Calculated properties

With HISS + transition-state theory with a kT/h prefactor, we obtain for a Si dangling bond (backed by three Si, a model of the Pb1 centre) near the interface of SiO2 on Si(001) (model 2) (1.1 Å into the Si from interface 2, total charge -1, reaction: Si-H + H in a bond of the channel → bare Si + H2) (remark: one path at one site in one model; the bonds that change differ from those named; the same calculation in HSE06 missed its lab check) a log10 of the zero-point-corrected forward rate per second (at 125 °C) of 3.9, a log10 of the zero-point-corrected forward rate per second (at 400 °C) of 7.8, a log10 of the zero-point-corrected reverse rate per second (at 125 °C) of 3.8 and a log10 of the zero-point-corrected reverse rate per second (at 400 °C) of 7.7.

With RPBE + transition-state theory with a kT/h prefactor, we obtain for silicon dangling bond with two N neighbors and one O neighbor, near the interface between Si(001) and Si4O5N2 (1.9 Å into the amorphous Si4O5N2 from interface 1, total charge 0, reaction: Si-H + HCl → Si-Cl + H2) (remark: one path at one site in one model; not checked against measurements) a log10 of the zero-point-corrected forward rate per second (at 125 °C) of -9.3, a log10 of the zero-point-corrected forward rate per second (at 400 °C) of 0.0, a log10 of the zero-point-corrected reverse rate per second (at 125 °C) of -14.5 and a log10 of the zero-point-corrected reverse rate per second (at 400 °C) of -3.1.

Calculations on near-interfacial V_O in an amorphous Al2O3/SiO2 bilayer, both layers amorphous (0.9 Å into the amorphous SiO2 from interface 1, total charge 0, reaction: Si-Si + H2 → Si-H + H-Si) with RPBE + transition-state theory with a kT/h prefactor (remark: one path at one site in one model; not checked against measurements) yield a log10 of the zero-point-corrected forward rate per second (at 125 °C) of -21.6, a log10 of the zero-point-corrected forward rate per second (at 400 °C) of -7.3, a log10 of the zero-point-corrected reverse rate per second (at 125 °C) of -6.8 and a log10 of the zero-point-corrected reverse rate per second (at 400 °C) of 1.5.

With HISS + transition-state theory with a kT/h prefactor, we obtain for an O vacancy near the interface of amorphous Al2O3 on bixbyite In2O3(001) (1.9 Å into the amorphous Al2O3 from interface 1, total charge +1, reaction: H in the O vacancy → the vacancy + H on a nearby anion) (remark: one path at one site in one model; not checked against measurements) a log10 of the zero-point-corrected forward rate per second (at 125 °C) of -16.3, a log10 of the zero-point-corrected forward rate per second (at 400 °C) of -4.2, a log10 of the zero-point-corrected reverse rate per second (at 125 °C) of 9.9 and a log10 of the zero-point-corrected reverse rate per second (at 400 °C) of 11.4.

Calculations on near-interfacial V_O in an amorphous SiO2/InGaZnO4 bilayer, both layers amorphous (5.5 Å into the amorphous SiO2 from interface 1, total charge +1, reaction: among the atoms of Si-H-Si, a step that breaks O-Si and Si-H and forms In-O, O-H and Si-Si) with r2SCAN + transition-state theory with a kT/h prefactor (remark: one path at one site in one model; a more direct path may be much lower; not checked against measurements) yield a log10 of the zero-point-corrected forward rate per second (at 125 °C) of -51.2, a log10 of the zero-point-corrected forward rate per second (at 400 °C) of -24.8, a log10 of the zero-point-corrected reverse rate per second (at 125 °C) of -31.1 and a log10 of the zero-point-corrected reverse rate per second (at 400 °C) of -12.9.

Calculations on near-interfacial V_O in an amorphous Al2O3/InGaZnO4 bilayer, both layers amorphous (6.4 Å into the amorphous InGaZnO4 from interface 1, total charge 0, reaction: the O vacancy + H2 → 2 H on its cations) with RPBE + transition-state theory with a kT/h prefactor (remark: one path at one site in one model; an end point may not be fully relaxed; more than one step, with one saddle converged; not checked against measurements) yield a log10 of the zero-point-corrected forward rate per second (at 125 °C) of -4.9 and a log10 of the zero-point-corrected forward rate per second (at 400 °C) of 2.6.

With r2SCAN+rVV10 + transition-state theory with a kT/h prefactor, we obtain for V_O near the SiO2/4H-SiC interface, polar (0001) and (000-1) faces (5.2 Å into the amorphous SiO2 from interface 1, the Si face, (0001), of 4H-SiC against SiO2, total charge 0, reaction: Si-Si + HF → Si-F + H-Si) (remark: one path at one site in one model; not checked against measurements) a log10 of the zero-point-corrected forward rate per second (at 125 °C) of -3.8, a log10 of the zero-point-corrected forward rate per second (at 400 °C) of 3.3, a log10 of the zero-point-corrected reverse rate per second (at 125 °C) of -33.3 and a log10 of the zero-point-corrected reverse rate per second (at 400 °C) of -14.2.

Calculations on V_O near the interface of SiO2 on Si0.75Ge0.25(001), Si0.75Ge0.25 lattice-matched in plane to Si (5.7 Å into the amorphous SiO2 from interface 1, total charge 0, reaction: Si-Si + H2O → Si-OH + H-Si) with RPBE + transition-state theory with a kT/h prefactor (remark: one path at one site in one model; not checked against measurements) yield a log10 of the zero-point-corrected forward rate per second (at 125 °C) of -12.5, a log10 of the zero-point-corrected forward rate per second (at 400 °C) of -1.9, a log10 of the zero-point-corrected reverse rate per second (at 125 °C) of -23.5 and a log10 of the zero-point-corrected reverse rate per second (at 400 °C) of -8.4.

With r2SCAN + transition-state theory with a kT/h prefactor, we obtain for a regular O atom near the interface of HfO2/SiO2 on Si(001) (1.3 Å into the amorphous SiO2 from interface 4, the lower (001) face of Si against SiO2, total charge +1, reaction: H in a bond of the channel → H on the interface's O) (remark: one path at one site in one model; not checked against measurements) a log10 of the zero-point-corrected forward rate per second (at 125 °C) of -10.9, a log10 of the zero-point-corrected forward rate per second (at 400 °C) of -1.0, a log10 of the zero-point-corrected reverse rate per second (at 125 °C) of -5.0 and a log10 of the zero-point-corrected reverse rate per second (at 400 °C) of 2.5.

With HISS + transition-state theory with a kT/h prefactor, we obtain for a Ge DB backed by three O atoms near the Ge(111)/GeO2 interface (5.9 Å into the amorphous GeO2 from interface 2, total charge 0, reaction: Ge• + H2 → Ge-H + H) (remark: one path at one site in one model; not checked against measurements) a log10 of the zero-point-corrected forward rate per second (at 125 °C) of 1.2 and a log10 of the zero-point-corrected forward rate per second (at 400 °C) of 6.2.

With RPBE + transition-state theory with a kT/h prefactor, we obtain for a N3≡Ga• dangling bond near the Si3N4/GaN polar-face interfaces (0.6 Å into the GaN from interface 1, the Ga face, (0001), of GaN against Si3N4, total charge 0, reaction: Ga-H → bare Ga + H on a nearby anion) (remark: one path at one site in one model; a route with other bond changes is lower; not checked against measurements) a log10 of the zero-point-corrected forward rate per second (at 125 °C) of -15.8, a log10 of the zero-point-corrected forward rate per second (at 400 °C) of -3.8, a log10 of the zero-point-corrected reverse rate per second (at 125 °C) of -0.9 and a log10 of the zero-point-corrected reverse rate per second (at 400 °C) of 5.0.

Calculations on regular Zn-O bond near the a-HfO2/a-InGaZn4O7 interface (1.9 Å into the amorphous InGaZn4O7 from interface 2, total charge 0, reaction: among the atoms of Zn-O + HF, a step that breaks Zn-O, Zn-F, O-Hf, Hf-O and O-H and forms Zn-F, O-Hf, O-H and Hf-O) with RPBE + transition-state theory with a kT/h prefactor (remark: one path at one site in one model; a more direct path may be much lower; may include a change elsewhere in the stack; an end point may not be fully relaxed; not checked against measurements) yield a log10 of the zero-point-corrected forward rate per second (at 125 °C) of -0.7, a log10 of the zero-point-corrected forward rate per second (at 400 °C) of 5.1, a log10 of the zero-point-corrected reverse rate per second (at 125 °C) of 4.2 and a log10 of the zero-point-corrected reverse rate per second (at 400 °C) of 8.0.